Computed values

r²SCAN on r²SCAN+rVV10 geometries predicts that a surface N atom (bonded to N and 2 Si; 4.0 Å below the adsorbate-free surface's top heavy atom) beside reacted XeF2 (split into Xe (with no bond to the surface) and 2 × F (on Si)) on a-Si3N4 with 4.3 NH2 sites and 4.3 NH sites per nm² of surface (surface concentration Γ = 0.86 nm⁻²) (remark: one small patch, and a learned potential made the glass; the surface is metastable, as it has a lower form; other products may be lower) has a ground-state QTAIM charge of N of -1.53 e and a Q_Bader of N (final state, incl. core-hole charge) of -1.24 e.